First-principles data

Task: estimate the r²SCAN-D4//ωB97X-D3(BJ) result for the gas-phase dissociative ionization e⁻ + Ga(CH2tBu)Cl2 → GaCl2 + CH2tBu⁺ (rearranged) + 2 e⁻ (remark: not checked against measurements).
Answer: thermochemical threshold energy at 0 K 9.36 eV

Task: estimate the r²SCAN-D4//ωB97X-D3(BJ) result for the gas-phase electron-impact dissociative ionization NH₂Cl + e⁻ → H⁺ + NHCl + 2e⁻ (remark: not checked against measurements).
Answer: thermochemical threshold energy at 0 K 17.24 eV

Q: What does PBE0-D3(BJ)//ωB97X-D3(BJ) give for the gas-phase dissociative ionization e⁻ + BMe2(StBu) → BMe(StBu) + CH3⁺ + 2 e⁻ (remark: not checked against measurements)?
A: The thermochemical threshold energy at 0 K is 14.04 eV.

Task: estimate the CCSD(T)//ωB97X-D3(BJ) result for the gas-phase dissociative electron attachment e⁻ + RhMeF → RhMe⁻ + F (remark: not checked against measurements; spin-contaminated).
Answer: thermochemical threshold energy at 0 K 2.87 eV

Task: estimate the ωB97M-V//ωB97X-D3(BJ) result for e + Os(OH)₄ → OH + Os(OH)₃+ + 2e (dissociative ionization, gas phase) (remark: not checked against measurements; a ground state's spin is unsure).
Answer: thermochemical threshold energy at 0 K 10.97 eV

Q: What does ωB97M-V//ωB97X-D3(BJ) give for the gas-phase dissociative electron attachment e⁻ + nBuNH2 → nPr⁻ + CH2NH2 (parent molecule: butylamine) (remark: not checked against measurements)?
A: The thermochemical threshold energy at 0 K is 3.49 eV.

Q: What does r²SCAN-D4//ωB97X-D3(BJ) give for the gas-phase ion-pair formation e⁻ + ZnHPh → ZnH⁺ + Ph⁻ + e⁻ (remark: not checked against measurements)?
A: The thermochemical threshold energy at 0 K is 10.51 eV.

Q: What does PBE0-D3(BJ)//ωB97X-D3(BJ) give for the gas-phase electron–TaH₂F collision process yielding the TaHF⁺ fragment ion, a neutral H atom and 2 free electrons (remark: not checked against measurements)?
A: The thermochemical threshold energy at 0 K is 10.80 eV.

Q: What does r²SCAN-D4//ωB97X-D3(BJ) give for the gas-phase electron–BOBr collision process yielding the BO⁺ fragment ion, a neutral Br atom and 2 free electrons (remark: not checked against measurements)?
A: The thermochemical threshold energy at 0 K is 17.62 eV.

Q: What does CCSD(T)//ωB97X-D3(BJ) give for the gas-phase dissociative electron attachment e⁻ + SiCl2(NHMe2) → SiCl(NHMe2)⁻ (as loosely held pieces) + Cl (remark: not checked against measurements)?
A: The thermochemical threshold energy at 0 K is 3.96 eV.

Q: What does ωB97M-V//ωB97X-D3(BJ) give for the gas-phase ion-pair formation e⁻ + CuCp(SMe2) → CuCp⁻ + Me2S⁺ + e⁻ (remark: not checked against measurements; a structure keeps a stray imaginary mode)?
A: The thermochemical threshold energy at 0 K is 9.39 eV.

Task: estimate the B2GP-PLYP-D3(BJ)//ωB97X-D3(BJ) result for the gas-phase dissociative electron attachment e⁻ + GeO2 → GeO + O⁻ (remark: not checked against measurements).
Answer: thermochemical threshold energy at 0 K 1.58 eV

Task: estimate the r²SCAN-D4//ωB97X-D3(BJ) result for the gas-phase dissociative electron attachment e⁻ + TaCl3(NEtMe) → TaCl3⁻ + NEtMe (remark: not checked against measurements; a ground state's spin is unsure).
Answer: thermochemical threshold energy at 0 K 2.42 eV

Q: What does B2GP-PLYP-D3(BJ)//ωB97X-D3(BJ) give for gas-phase negative ion formation via e⁻ + SnH₂(C₂H₄) → SnH(C₂H₄) + H⁻ (remark: not checked against measurements)?
A: The thermochemical threshold energy at 0 K is 2.00 eV.

Q: What does B2GP-PLYP-D3(BJ)//ωB97X-D3(BJ) give for the gas-phase dissociative electron attachment e⁻ + IrClBr → IrCl + Br⁻ (remark: not checked against measurements)?
A: The thermochemical threshold energy at 0 K is 0.19 eV.

Task: estimate the B2GP-PLYP-D3(BJ)//ωB97X-D3(BJ) result for the gas-phase dissociative ionization e⁻ + SiMe2(OSiH3) → SiMe(OSiH3)⁺ + CH3 + 2 e⁻ (remark: not checked against measurements).
Answer: thermochemical threshold energy at 0 K 10.09 eV